compound & symmetry & theory & remark & result \\
\hline
La2TiPd4Sb3 & P-4m2 & r2SCAN & - & resistivity–mean free path product along the worst axis 111 ×10⁻¹⁶ Ω m²; spin polarisation of the current -12 % \\
tetragonal V4InAl & P4/mmm & r2SCAN & - & electronic density of states at the Fermi level N(EF) 1.10 per eV per atom \\
monoclinic Na2Ho2B2TeO10 & P2_1/c & HSE06 & 4f levels left out & calculated band gap 5.03 eV \\
orthorhombic Zr3Cu4Zn4 & Immm & r2SCAN & - & interband part of Im ε(ω) at a photon energy of 3 eV 12; interband part of Im ε(ω) at a photon energy of 5 eV 7.6 \\
tetragonal Sr2Au7Bi & P-4m2 & r2SCAN & - & average net Bader charge per Sr atom 1.50 e; average net Bader charge per Au atom -0.49 e; average net Bader charge per Bi atom 0.41 e \\
trigonal BiMgInCl6 & P-31c & r2SCAN+rVV10 & - & in-plane (ab) electron effective mass 0.86 m_e; effective mass of electrons along the crystallographic c axis 1.4 m_e \\
orthorhombic Eu2GeB2O8 & Pbcn & r2SCAN & - & net magnetic moment μ 0.92 μB/atom \\
YMn6Ge6 & P6/mmm & r2SCAN & - & formation energy per atom -0.28 eV per atom \\
orthorhombic Nb2Rh3Pt3 & Pmmm & r2SCAN & - & Nb–Rh nearest-neighbor distance 2.72 angstrom; Rh–Pt nearest-neighbor distance 2.74 angstrom; Pt–Pt nearest-neighbor distance 2.76 angstrom \\
Na2TlBiCl6 & R3 & r2SCAN+rVV10 & - & energy above hull (E_hull) 28 meV/atom; cohesive energy (E_coh) 3.09 eV per atom; calculated density 3.96 g/cm³; formation enthalpy with spin-orbit coupling -1.526 eV per atom \\
monoclinic IrPtB & P2_1/m & r2SCAN & - & Ir–B nearest-neighbor distance 2.13 angstrom; Pt–B nearest-neighbor distance 2.19 angstrom \\
trigonal SrCrTeO6 & P312 & r2SCAN & - & absolute value of eQV_zz/h at the chromium nucleus 30.7 MHz; highest ν_NQR(Cr) 15.4 MHz; electric field gradient Vzz at Te -6.11 ×10²¹ V/m²; tellurium electric field gradient (EFG) asymmetry parameter 0.82; electric field gradient Vzz at O 9.69 ×10²¹ V/m²; oxygen electric field gradient (EFG) asymmetry parameter 0.72 \\
cubic (NH4)2NaAlF6 & Fm-3m & r2SCAN & - & shear modulus μ 18.4 GPa; E-modulus 48.7 GPa; Poisson's ratio ν 0.32; calculated density 2.27 g/cm³; bulk modulus (K) 46.0 GPa; Ranganathan–Ostoja-Starzewski anisotropy index 0.17 \\
orthorhombic Ca2Ni2RhGe2 & Pmma & r2SCAN & - & electronic density of states at the Fermi level N(EF) 0.49 per eV per atom \\
Ta2V3Mn & P63/mmc & r2SCAN & - & optical reflectivity R at 450 nm 61 %; optical reflectivity R at 550 nm 61 %; optical reflectivity R at 633 nm 61 %; optical reflectivity R at 650 nm 61 % \\
hexagonal Ce3AlTiS7 & P6_3 & r2SCAN & - & Al–S nearest-neighbor distance 2.24 angstrom; Ti–S nearest-neighbor distance 2.52 angstrom; Ce–S nearest-neighbor distance 2.88 angstrom \\
rhombohedral Hf2N & R-3m & r2SCAN & - & average net Bader charge per Hf atom 1.02 e; average net Bader charge per N atom -2.04 e \\
orthorhombic ZrCo2Sn2 & Pmmn & r2SCAN & - & second-order elastic constant C44 40.7 GPa; second-order elastic constant C55 55.0 GPa; second-order elastic constant C66 80.9 GPa \\
orthorhombic La3Zn2Al3 & Cmcm & r2SCAN & metallic, and in good metals electrons carry most of the heat & K/μ 1.46; longitudinal sound velocity 4.40 km/s; S-wave velocity VS 2.63 km/s; mean acoustic wave velocity 2.91 km/s; Debye temperature TD 298 K; glass limit of κ_lat 0.63 W/(m K) \\
rhombohedral KCd2IO6 & R3 & r2SCAN & - & effective mass of holes in the a–b plane 14 m_e; mh* (∥ c) 16 m_e \\
FeNiRh & I4mm & r2SCAN & - & electronic density of states at the Fermi level N(EF) 1.00 per eV per atom \\
LaMg6Ag2 & P4/mmm & r2SCAN & - & shear modulus μ 16.1 GPa; E-modulus 43.4 GPa; Poisson's ratio ν 0.35; calculated density 3.95 g/cm³; bulk modulus (K) 47.7 GPa; Ranganathan–Ostoja-Starzewski anisotropy index 5.9 \\
orthorhombic Sr2Ag9In3 & Cmcm & r2SCAN & - & formation energy per atom -0.22 eV per atom \\
triclinic V6WCr2 & P-1 & r2SCAN & - & volume per atom 13.3 Å³ per atom \\
tetragonal Pd9Ag2Sb & P4/mmm & r2SCAN & - & average net Bader charge per Pd atom -0.12 e; average net Bader charge per Ag atom 0.15 e; average net Bader charge per Sb atom 0.73 e \\
monoclinic Sc6Ge2Te3Se & C2/m & r2SCAN & - & volume per atom 23.2 Å³ per atom \\
ScTi2Nb & P4/mmm & r2SCAN & - & shear modulus μ 29.4 GPa; E-modulus 79.4 GPa; Poisson's ratio ν 0.35; calculated density 5.00 g/cm³; bulk modulus (K) 88.4 GPa; Ranganathan–Ostoja-Starzewski anisotropy index 0.43 \\
monoclinic Ba2YUS6 & P2_1/c & r2SCAN+rVV10 & - & electron effective mass at 20° from the normal to the bc plane 2.5 m_e; me* along b 3.7 m_e \\
monoclinic Rb2KNpSe4 & P2/m & HSE06 & - & calculated band gap 0.81 eV \\
Y2AgGa8 & P4/mmm & r2SCAN & - & electronic density of states at the Fermi level N(EF) 0.34 per eV per atom \\
hexagonal Li4Ba & P6_3/mmc & r2SCAN & - & resistivity–mean free path product along the worst axis 31.7 ×10⁻¹⁶ Ω m² \\
Hf2Ni9Sn & P4/mmm & r2SCAN & - & lightness (L*) 83; color coordinate a* 0.00; colour coordinate b* 8; CIELAB chroma C* 8 \\